First-principles data

NiTi2ZrSi4 (space group No. 6)
functional: PET-OMat-S (machine-learned potential)
lowest ω_opt(Γ) (< 0 if imaginary): 99.07 cm⁻¹

ZrGeN2 (space group No. 123)
functional: DFT (PBEsol)
lowest ω_opt(Γ) (< 0 if imaginary): -160.0 cm⁻¹

Co2MoTi (space group No. 225)
functional: DFT (PBE)
lowest ω_opt(Γ) (< 0 if imaginary): 187.4 cm⁻¹

Cu2Li (space group No. 164)
functional: DFT (r2SCAN)
lowest ω_opt(Γ) (< 0 if imaginary): 85.42 cm⁻¹

cubic CsPbF3 (space group Pm-3m), -2% biaxial strain in the (001) plane
functional: WC
lowest ω_opt(Γ) (< 0 if imaginary): -96.04 cm⁻¹

Al2ScN3 (space group No. 186)
functional: DFT (PBEsol)
lowest ω_opt(Γ) (< 0 if imaginary): 76.46 cm⁻¹
relative permittivity εr (electronic contribution, averaged over directions): 5.550
directionally averaged long-wavelength refractive index: 2.356
ne − no: -0.002

MoSeTe (space group No. 160), +1.2% biaxial strain in the (0001) plane
functional: PBE+D3(BJ)
lowest ω_opt(Γ) (< 0 if imaginary): 138.2 cm⁻¹

ordered Ga0.5Sc0.5N (space group No. 156), on the lattice of GaAlN2
functional: MACE-MPA-0 (machine-learned potential)
lowest ω_opt(Γ) (< 0 if imaginary): 107.5 cm⁻¹

ZnBe3O4 (space group No. 38), +2.25% uniaxial strain along [010]
functional: DFT (PBE)
lowest ω_opt(Γ) (< 0 if imaginary): 118.2 cm⁻¹

Ga5BN4As2 (space group No. 156)
functional: PET-MAD-S 1.6 (machine-learned potential)
lowest ω_opt(Γ) (< 0 if imaginary): 50.00 cm⁻¹

Hf2CsP2 (space group No. 139)
functional: PET-OMat-S (machine-learned potential)
lowest ω_opt(Γ) (< 0 if imaginary): 12.32 cm⁻¹

MgCaAsI (space group No. 25), +3% biaxial strain in the (001) plane
functional: PET-OMat-S+D3(BJ) (machine-learned potential)
lowest ω_opt(Γ) (< 0 if imaginary): 43.23 cm⁻¹

CdI2-type hafnium(IV) selenide, at 4 GPa
functional: optB86b-vdW
lowest ω_opt(Γ) (< 0 if imaginary): 104.2 cm⁻¹

HfNbAlC (space group P-3m1)
functional: PET-OMat-S (machine-learned potential)
lowest ω_opt(Γ) (< 0 if imaginary): 64.11 cm⁻¹

Cd5SeTe4 (space group R3m)
functional: DFT (PBEsol)
lowest ω_opt(Γ) (< 0 if imaginary): 20.35 cm⁻¹

ZnMoCs2F6 (space group No. 225)
functional: MACE-MPA-0 (machine-learned potential)
lowest ω_opt(Γ) (< 0 if imaginary): -68.41 cm⁻¹

tellurium-I
functional: r2SCAN+D4
lowest ω_opt(Γ) (< 0 if imaginary): 86.88 cm⁻¹

Si3H (space group No. 164), +1% biaxial strain in the (0001) plane
functional: rev-vdW-DF2
lowest ω_opt(Γ) (< 0 if imaginary): 76.13 cm⁻¹

ordered CdSe0.5Te0.5 (space group No. 156), +3% biaxial strain in the (0001) plane
functional: bond-order (force field)
lowest ω_opt(Γ) (< 0 if imaginary): 56.96 cm⁻¹

ordered W0.8Mo0.2 (space group No. 166)
functional: PET-OMAD-S (machine-learned potential)
lowest ω_opt(Γ) (< 0 if imaginary): 154.8 cm⁻¹

MoW2Si6 (space group No. 12), +1% biaxial strain in the (010) plane, other dimensions held
functional: MACE-MPA-0 (machine-learned potential)
lowest ω_opt(Γ) (< 0 if imaginary): 114.5 cm⁻¹

4H-Ge (space group P63/mmc), -1% biaxial strain in the (0001) plane
functional: DFT (r2SCAN)
lowest ω_opt(Γ) (< 0 if imaginary): 52.15 cm⁻¹

WC-type molybdenum monocarbide, +0.75% shear strain between [1-100] and [11-20]
functional: DFT (PBE)
lowest ω_opt(Γ) (< 0 if imaginary): 516.9 cm⁻¹

Co2Fe2ZrY (space group No. 44)
functional: MACE-MPA-0 (machine-learned potential)
lowest ω_opt(Γ) (< 0 if imaginary): 115.6 cm⁻¹

ordered In0.1Ga0.1Al0.8P (space group No. 8)
functional: PET-MAD-S 1.6 (machine-learned potential)
lowest ω_opt(Γ) (< 0 if imaginary): 64.88 cm⁻¹

cubic zirconium oxide (space group No. 225)
functional: DFT (PBE)
lowest ω_opt(Γ) (< 0 if imaginary): 219.7 cm⁻¹
relative permittivity εr (electronic contribution, averaged over directions): 5.818
directionally averaged long-wavelength refractive index: 2.412
ne − no: 0.000
experiment: electronic permittivity 4.8 (cubic), refractive index 2.16 (cubic, single crystal, at 589 nm, synthetic cubic zirconia gem); ZrO2 (baddeleyite, P21/c): size of the birefringence 0.07 (single crystal, at 589 nm)

anatase-type stannic oxide (space group No. 141), -1.2% biaxial strain in the (001) plane
functional: revPBE+D3(BJ)
lowest ω_opt(Γ) (< 0 if imaginary): 142.4 cm⁻¹
relative permittivity εr (electronic contribution, averaged over directions): 4.180
directionally averaged long-wavelength refractive index: 2.045
experiment: unstrained SnO2 (rutile, P42/mnm): electronic permittivity 4 (directional average); unstrained SnO2 (tetragonal, P42/mnm): refractive index 1.997 (293 K)

1T-titanium(IV) selenide (space group No. 164), +1.5% biaxial strain in the (0001) plane
functional: PBE+D3(BJ)
lowest ω_opt(Γ) (< 0 if imaginary): 139.9 cm⁻¹

α-GeTe (space group R3m), +2.4% uniaxial strain along [0001]
functional: DFT (PBEsol)
lowest ω_opt(Γ) (< 0 if imaginary): 93.53 cm⁻¹

copper(II) oxide (space group No. 131), +3% shear strain between [110] and [001]
functional: MACE-MPA-0 (machine-learned potential)
lowest ω_opt(Γ) (< 0 if imaginary): 141.4 cm⁻¹

GaScY2Ba4Se10 (space group No. 8)
functional: PET-OMat-S (machine-learned potential)
lowest ω_opt(Γ) (< 0 if imaginary): 32.89 cm⁻¹

CrVHfN3 (space group I4mm)
functional: MACE-MPA-0 (machine-learned potential)
lowest ω_opt(Γ) (< 0 if imaginary): 96.36 cm⁻¹